{"compound": "(0001)-oriented beta-germanium(IV) nitride surface", "space_group": "No. 176", "system": "4.6 Å film", "method": "DFT (PBE)", "remark": "doubtful: it includes the strain energy of another functional's geometry", "surface energy per unit area [J m-2]": 1.96}
{"compound": "(001)-oriented ordered W0.5Mo0.5 surface", "space_group": "No. 74", "system": "4.5 Å film", "method": "DFT (PBE)", "surface energy per unit area [J m-2]": 2.87}
{"compound": "Ag3CuSO", "space_group": "No. 160", "method": "DFT (r2SCAN)", "calculated band gap E_g [eV]": 0.93}
{"compound": "(010)-oriented InLa6Mg surface", "space_group": "No. 8", "system": "9.4 Å film", "method": "DFT (PBE)", "WF [eV]": 2.79}
{"compound": "boron thiophosphate (BPS4)", "space_group": "No. 82", "method": "DFT-LDA", "m_e* [m0]": 1.43}
{"compound": "Ga2SeS", "space_group": "P-3m1", "method": "PBE+D3", "volume [Å³/atom]": 23.7}
{"compound": "2H-molybdenum(IV) sulfide", "space_group": "No. 194", "system": "neutral missing molybdenum atom (v_Mo), under +1% of biaxial strain in the (0001) plane, 24-atom cell, S-rich", "method": "MACE-MPA-0+D3(BJ) (machine-learned potential)", "defect formation energy [eV]": 2.72}
{"compound": "SbP2", "space_group": "P21/m", "system": "sheet, 1 layer", "method": "DFT-LDA", "WF [eV]": 4.26}
{"compound": "In6Ga6S6Te5Se", "space_group": "P31m", "method": "PBE+D3(BJ)", "volume [Å³/atom]": 27.6}
{"compound": "(11-20)-oriented Al2GaInP4 surface", "space_group": "No. 160", "system": "3.9 Å film", "method": "DFT (PBE)", "remark": "doubtful: it includes the strain energy of another functional's geometry", "surface energy per unit area [J m-2]": 0.60}
{"compound": "germanium phosphide (GeP)", "system": "neutral missing phosphorus atom (v_P) (site 3 of 3) in a sheet, 36-atom cell, Ge-rich", "method": "DFT (PBE)", "remark": "doubtful", "defect formation energy [eV]": 1.66}
{"compound": "(100)-oriented FeB-type zirconium monosilicide surface", "system": "13.9 Å film", "method": "RPBE", "calculated band gap E_g [eV]": 0.00, "expt.": "bulk ZrSi (B27, Pnma): band gap = 0 eV (metallic, no gap)"}
{"compound": "LiNbO3-type manganese metastannate", "system": "substitutional gallium on the tin site (Ga_Sn), 1 in 8", "method": "DFT (PBEsol)", "remark": "doubtful", "density of electronic states g(E) within roughly 0.4 eV on either side of the Fermi level [states/eV per atom]": 0.195, "spin polarization near E_F [%]": -7.66}
{"compound": "(0001)-oriented rhombohedral cadmium metastannate surface", "system": "10.0 Å film", "method": "DFT (PBEsol)", "CBM depth below vacuum [eV]": 4.79}
{"compound": "Sb4SeS3I4", "space_group": "Pm", "method": "SevenNet-0+D3(BJ) (machine-learned potential)", "compression modulus [GPa]": 21}
{"compound": "In2SeS", "space_group": "P63mc", "system": "sheet, 2 layers", "method": "HSE06@PBE", "calculated band gap E_g [eV]": 1.89}
{"compound": "ordered WS1.75Se0.25", "space_group": "No. 156", "method": "rev-vdW-DF2", "calculated widest band gap in the vicinity of the Fermi level [eV]": 0.707, "calculated highest occupied to lowest unoccupied eigenvalue gap [eV]": 0.707}
{"compound": "MgCeLuGe2", "space_group": "Cmmm", "method": "SevenNet-0 (machine-learned potential)", "shear modulus (VRH average) [GPa]": 26.61, "E_Hill [GPa]": 70.57, "Poisson's ratio from the Hill-averaged bulk and shear moduli": 0.326}
{"compound": "(11-20)-oriented Ni2AsI surface", "space_group": "No. 187", "system": "7.5 Å film", "method": "DFT (PBEsol)", "WF [eV]": 4.69}
{"compound": "TiGe2O6", "space_group": "C2", "system": "(001) surface, 11.7 Å film", "method": "hybrid DFT (HSE06)", "calculated lowest direct band-gap energy E_dir [eV]": 5.858}
{"compound": "(010)-oriented ordered NiGe0.5Si0.5 surface", "space_group": "No. 11", "system": "6.8 Å film", "method": "DFT (PBE)", "WF [eV]": 4.68}
{"compound": "(010)-oriented ordered In0.75Ga0.25N surface", "space_group": "No. 8", "system": "7.0 Å film", "method": "DFT (r2SCAN)", "remark": "doubtful: it includes the strain energy of another functional's geometry", "surface energy per unit area [J m-2]": 1.44}
{"compound": "ordered Hf0.75Zr0.25N", "space_group": "No. 221", "method": "SevenNet-l3i5 (machine-learned potential)", "volume [Å³/atom]": 11.8}
{"compound": "(010)-oriented AlGa3P2As2 surface", "space_group": "No. 8", "system": "9.8 Å film", "method": "DFT (r2SCAN)", "remark": "doubtful: it includes the strain energy of another functional's geometry", "surface energy per unit area [J m-2]": 0.84}